| Compound | Space group | System | Method | Shortest distance from Hf to its first shell of neighbours [Å] | Longest distance from Hf to its first shell of neighbours [Å] |
|---|---|---|---|---|---|
| Zr$_3$Hf$_2$Se$_4$Te$_6$ | Cm, monoclinic | - | r2SCAN+D3(BJ) | 2.665 | 2.922 |
| HfSe$_3$ | P2$_1$/m, monoclinic | - | r2SCAN+D3(BJ) | 2.701 | 2.869 |
| Ta$_2$HfTe$_6$ | C2/m, monoclinic | - | r2SCAN+D3(BJ) | 2.832 | 2.862 |
| CoHf$_2$Si$_2$ | C2/m, monoclinic | - | r²SCAN | 2.647 | 3.474 |
| Hf$_3$VS$_4$Te$_4$ | P3m1, trigonal | +1.2% [11$\bar{2}$0]/[0001] shear strain | r2SCAN+rVV10 | 2.521 | 2.567 |
| Ti$_4$HfN | C2/c, monoclinic | - | r²SCAN | 2.963 | 3.114 |
| HfAg$_2$Rb$_2$Te$_4$ | C2/m, monoclinic | - | r²SCAN | 2.921 | 2.963 |